Computed values

r2SCAN+rVV10 gives a vacuum-separated HfO2 (101) slab containing 8 cation planes and constructed from the non-centrosymmetric orthorhombic structure (space group Pca2_1) (polar axis c, with 1 × (F⁻ added on the positive face and H⁺ added on the negative face) per 36 Å² cell) (remark: not checked against measurements) a mean d(M–F_2c) at the P⁺ surface of 2.22 Å, a mean QTAIM charge of F with 2 nearest-neighbour cations at the polarisation's positive face of -0.77 e, a mean d(M–O_2c) at the P⁺ surface of 2.02 Å, a mean QTAIM charge of O with 2 nearest-neighbour cations at the polarisation's positive face of -1.27 e, a mean d(M–O_3c) at the P⁺ surface of 2.15 Å and a mean QTAIM charge of O with 3 nearest-neighbour cations at the polarisation's positive face of -1.31 e.